First-principles data

| crystal | case | method | remark | result |
|---|---|---|---|---|
| OH-terminated a-WO₃ (4.1 OH/nm²) as a model for tungsten native oxide | reaction Mo(PhEt)2 → Mo(PhEt)* + PhEt (Mo(PhEt)2 = bis(ethylbenzene)molybdenum), surface cell area 1.46 nm² | optB88-vdW//r2SCAN+rVV10 | r2SCAN+rVV10 missed its lab check on barriers; a lower path may exist; from a constrained structure, not a true saddle; its electronic state is in doubt; one patch of a glass that a learned potential made | ΔE‡ relative to the separated reactants -1.02 eV |
| bare W(110) | reaction [C4H9S]* + HfCp(OMe)3 → OMe* + [C4H9S]Hf(C5H5)(OMe)2 (HfCp(OMe)3 = (cyclopentadienyl)trimethoxohafnium) at a full inhibitor layer of butanethiol (bound by BuSH → C4H9S* + ½ H2; 6.1 per nm²), 1.48 nm² cell | optB88-vdW//r2SCAN+rVV10 | not checked against measurements; an inhibitor lifts off the surface, over an unknown barrier; from a constrained structure, not a true saddle | ΔE‡ relative to the separated reactants 6.34 eV; transition-state energy relative to the adsorbed state 6.93 eV |
| bare TiN(100) | reaction Mo(CO)6 → Mo(CO)5* + CO* at a full inhibitor layer of methanethiol (bound by MeSH → CH3S* + ½ H2; 6.2 per nm²), 1.78 nm² cell | optB88-vdW//r2SCAN+rVV10 | not checked against measurements; from a constrained structure, not a true saddle | ΔE‡ relative to the separated reactants 2.90 eV; transition-state energy relative to the adsorbed state 3.41 eV; increase in TS energy caused by the inhibitor, relative to the uninhibited surface, each at its best site 3.72 eV |
| clean Ru(0001) | reaction Hf(NMe2)4 → Hf(NMe2)3* + NMe2* (Hf(NMe2)4 = tetrakis(dimethylamido)hafnium) at a full inhibitor layer of benzenethiol (bound by PhSH → C6H5S* + ½ H2; 1.9 per nm²), surface cell area 1.57 nm² | r2SCAN+rVV10 | not checked against measurements; an unconfirmed saddle; the inhibitors move aside, over an unknown barrier | ΔE‡ relative to the separated reactants 0.93 eV; transition-state energy relative to the adsorbed state 1.83 eV; increase in TS energy caused by the inhibitor, relative to the uninhibited surface, each at its best site 4.13 eV |
| a-SiO₂ (4.1 OH/nm²) | reaction [C8H17O3P]H* + Hf(NMe2)4 → [C8H17O3P]Hf(NMe2)3* + HNMe2 (Hf(NMe2)4 = tetrakis(dimethylamido)hafnium) at a full inhibitor layer of octylphosphonic acid (bound by OctPO3H2 + OH* → PC8H18O3* + H2O; 4.1 per nm²), surface cell area 1.45 nm² | HSE06-D3(BJ)//r2SCAN+rVV10 | not checked against measurements; one patch of a glass that a learned potential made; the slab has a lower form | ΔE‡ relative to the separated reactants 1.40 eV; transition-state energy relative to the adsorbed state 2.14 eV |
| a-HfO₂ (6.7 OH/nm²) | reaction O-H* + Hf(MeCp)2Me(OMe) → O-Hf(MeCp)2Me* + MeOH (Hf(MeCp)2Me(OMe) = methoxo(methyl)bis(methylcyclopentadienyl)hafnium) at a full inhibitor layer of ethanol (bound by EtOH + OH* → C2H5O* + H2O; 5.9 per nm²), less one molecule per cell,, surface cell area 1.19 nm² | r2SCAN+rVV10 | not checked against measurements; a spectator ligand has slipped on or left its metal; one patch of a glass that a learned potential made | ΔE‡ relative to the separated reactants 1.84 eV; transition-state energy relative to the adsorbed state 2.80 eV; increase in TS energy caused by the inhibitor, relative to the uninhibited surface, each at its best site 2.55 eV; reaction energy before product desorption, relative to the separated reactants 1.82 eV; reaction energy between isolated reactants and isolated products 2.09 eV |
| bare Mo(110) | reaction CoCp(CO)2 → C7H4CoO2* + H* (by C-H scission; CoCp(CO)2 = dicarbonyl(cyclopentadienyl)cobalt), 1.12 nm² cell | RPBE//r2SCAN+rVV10 | r2SCAN+rVV10 missed its lab check on barriers | ΔE‡ relative to the separated reactants -1.25 eV |
| Si₀.₅Ge₀.₅(100) whose mixed Si-Ge dimers bear OH on Si and H on Ge, on alternating sides of the row | reaction O-[C3H9Si]* + Hf(NMe2)4 → O-Hf(NMe2)3* + [C3H9Si]NMe2 (Hf(NMe2)4 = tetrakis(dimethylamido)hafnium) at a full inhibitor layer of (dimethylamino)trimethylsilane (bound by SiMe3(NMe2) + H* → SiC3H9* + C2H7N; 3.3 per nm²), less one molecule per cell,, surface cell area 1.22 nm² | ωB97M-V//r2SCAN+rVV10 | not checked against measurements; from a constrained structure, not a true saddle; one random arrangement of the alloy | ΔE‡ relative to the separated reactants 1.25 eV; transition-state energy relative to the adsorbed state 2.22 eV |